{"formula": "amorphous In-Ga-Zn-O (In:Ga:Zn = 10:1:1)", "case": "In atom (bonded to 5 O; 2.89 Å from the defect) (the higher in coupling of 2 such) at interstitial H (charge -1; as H on metal; nearest metals In at 1.8 Å, Ga at 2.3 Å, In at 2.9 Å, In at 2.9 Å and In at 3.7 Å)", "xc": "DFT (r2SCAN)", "remark": "such values missed their lab check, which had only other elements; a learned potential made the glass; usually not the lowest form at this charge; the sign means little, as η is near 1", "quadrupole coupling C_Q of ¹¹⁵In [MHz]": -209, "field-gradient asymmetry η": 0.92}
{"formula": "m-ZrO2", "case": "substitutional chlorine impurity at the oxygen site neighboring a substitutional tantalum impurity at the zirconium site, charge -1, spin 1/2, on the O site with 3 Zr at a mean 2.09 Å, about C1 symmetry, nucleus: Zr with 7 O at 2.07 to 2.30 Å, 3.39 Å from the atom with the most spin", "xc": "r2SCAN on HSE06 geometries", "remark": "not checked against measurements; this charge is never the stable one", "quadrupole coupling eQVzz/h of ⁹¹Zr [MHz]": -23.5}
{"formula": "wurtzite GaN", "case": "substitutional boron impurity at the gallium site neighboring a substitutional lithium impurity at the gallium site, charge -1, spin 1/2, about C1 symmetry, nucleus: Ga with 4 N at 1.94 to 2.00 Å, 3.27 Å from the atom with the most spin", "xc": "DD-PBE0 on HSE06 geometries", "remark": "the sign means little, as η is near 1", "quadrupole coupling eQVzz/h of ⁶⁹Ga [MHz]": 6.81}
{"formula": "an N dangling bond (backed by three Ga) near the interface of HfO2 on GaN(0001)", "case": "1.2 Å into the GaN from interface 2, the N face, (000-1), of GaN against HfO2, total charge 0, reaction: N• + H2 → N-H + H", "xc": "r2SCAN+rVV10", "remark": "one path at one site in one model; not checked against measurements", "reaction energy from separated reactants to separated products [eV]": 0.06}